crystal & symmetry & case & functional & remark & axial ⁹¹Zr hyperfine coupling b (A∥ = a + 2b) [MHz] \\
\hline
monoclinic ZrO$_2$ & No. 14 & Ir$_{\mathrm{Zr}}$ center, charge +1, spin 1, about C1 symmetry, nucleus: Zr with 7 O at 2.04 to 2.27 Å, 3.21 Å from the atom with the most spin & PBEsol on HSE06 geometries & hardly checked against measurements for such a metal; the ground state is unsure; the isotropic part lacks core polarization & -1.71 \\